When thermal ALD of RhAl on Al/Rh-terminated RhAl(110) from [RhCl(CO)2]2, then AlH3(N(CH3)3) (doses: 10 Pa for 2 s then 100 Pa for 10 s, with 5 s purges) is calculated with a mean-field microkinetic model on r²SCAN+rVV10//rev-vdW-DF2 (worse than guessing on published processes) (remark: this model missed its lab check; growth from the precursor alone may be false; the model has no sink for the precursor's carbon, so any that stays limits growth; unlimited, CVD-like growth from an endless supply of gas, off the film's composition, with solid C favoured; the amount may depend on the film's assumed reach; the co-reactant alone keeps depositing its own metal), the net Al GPC at 300 °C is 11000 atoms/nm², the net Rh GPC at 300 °C is 37 atoms/nm², the net Al GPC at 400 °C is 470000 atoms/nm² and the net Rh GPC at 400 °C is 77 atoms/nm². We ran a mean-field microkinetic model on optB88-vdW//rev-vdW-DF2 (worse than guessing on published processes) on thermal ALD of Al3Sc on Al/Sc-terminated Al3Sc(111) from ScCp3, then AlH3(N(CH3)3) (doses: 10 Pa for 2 s then 100 Pa for 10 s, with 5 s purges) (remark: this model missed its lab check; the precursor already loosens a ligand as it lands; the model has no sink for the precursor's carbon, so any that stays limits growth; saturation is unsure, as dense layers rebuild the surface; the cycles deposit an excess of the co-reactant's metal, with solid AlN favoured; the co-reactant alone keeps depositing its own metal) and found that its net Al GPC at 400 °C is 34000 atoms/nm² and its net Sc GPC at 400 °C is 0.062 atoms/nm². When thermal ALD of RuAl on Al-terminated RuAl(100) from Ru(CO)5, then AlCl3, then H2 (doses: 10 Pa for 2 s then 100 Pa for 10 s then 100 Pa for 10 s, with 5 s purges) is calculated with a mean-field microkinetic model on rev-vdW-DF2 (worse than guessing on published processes) (remark: this model missed its lab check; growth from the precursor alone may be false; the model has no sink for the precursor's carbon, so any that stays limits growth; no growth of RuAl, with solid Al2O3 favoured; that may be false, as this functional puts deposition too far uphill; not yet steady), the net Al GPC at 300 °C is -0.0079 atoms/nm² and the net Ru GPC at 300 °C is 0.00 atoms/nm². When Al3Ti-on-Al3Ti(110) thermal ALD (Al-terminated starting surface, Ti(C6H6)2 pulse then AlH(CH3)2 pulse) (doses: 10 Pa for 2 s then 100 Pa for 10 s, with 5 s purges) is calculated with a mean-field microkinetic model on rev-vdW-DF2 (worse than guessing on published processes) (remark: this model missed its lab check; the model has no sink for the precursor's carbon, so any that stays limits growth; the cycles deposit an excess of the co-reactant's metal, with solid C favoured; the co-reactant alone keeps depositing its own metal), the net Al GPC at 100 °C is 59 atoms/nm², the net Ti GPC at 100 °C is 0.00 atoms/nm², the net Al GPC at 200 °C is 14000 atoms/nm², the net Ti GPC at 200 °C is 0.00 atoms/nm², the net Al GPC at 300 °C is 490000 atoms/nm² and the net Ti GPC at 300 °C is 0.00 atoms/nm². We ran a mean-field microkinetic model on RPBE//rev-vdW-DF2 (worse than guessing on published processes) on thermal ALD of TiAl on Al-terminated γ-TiAl(110) from Ti(N(CH3)2)3Cp, then Al(CH3)3, then H2 (doses: 10 Pa for 2 s then 100 Pa for 10 s then 100 Pa for 10 s, with 5 s purges) (remark: this model missed its lab check; the model has no sink for the precursor's carbon, so any that stays limits growth; no growth of TiAl, with solid TiC favoured; that may be false, as this functional puts deposition too far uphill; not yet steady) and found that its net Al GPC at 200 °C is 0.015 atoms/nm² and its net Ti GPC at 200 °C is 0.00 atoms/nm². When thermal-mode ALD of IrAl, step 1 Ir(CH2CHCH2)(CO)3, step 2 Al(C2H5)3, on the IrAl(110) growth surface with both Al and Ir in the terminating layer (doses: 10 Pa for 2 s then 100 Pa for 10 s, with 5 s purges) is calculated with a mean-field microkinetic model on optB88-vdW//rev-vdW-DF2 (worse than guessing on published processes) (remark: this model missed its lab check; growth from the precursor alone may be false; the model has no sink for the precursor's carbon, so any that stays limits growth; no growth of IrAl, with solid C favoured; that may be false, as this functional puts deposition too far uphill), the net Al GPC at 400 °C is 0.00 atoms/nm² and the net Ir GPC at 400 °C is 0.00 atoms/nm². When Al3Ta-on-Al3Ta(110) thermal ALD (Al-terminated starting surface, TaF5 pulse, then AlI3 pulse, then H2 pulse) (doses: 10 Pa for 2 s then 100 Pa for 10 s then 100 Pa for 10 s, with 5 s purges) is calculated with a mean-field microkinetic model on rev-vdW-DF2 (worse than guessing on published processes) (remark: this model missed its lab check; self-limited growth, off the film's composition, with solid Ta3I7 favoured), the net Al GPC at 200 °C is 0.00 atoms/nm² and the net Ta GPC at 200 °C is 0.67 atoms/nm². We ran a mean-field microkinetic model on rev-vdW-DF2 (worse than guessing on published processes) on thermal ALD of NiAl on Al/Ni-terminated NiAl(110) from Ni(tmeda)Cl2, then Al(CH3)2Cl, then H2 (doses: 10 Pa for 2 s then 100 Pa for 10 s then 100 Pa for 10 s, with 5 s purges, tmeda: tetramethylethylenediamine) (remark: this model missed its lab check; the model has no sink for the precursor's carbon, so any that stays limits growth; self-limited growth, off the film's composition, with solid C favoured) and found that its net Al GPC at 400 °C is 10 atoms/nm² and its net Ni GPC at 400 °C is 5.4 atoms/nm².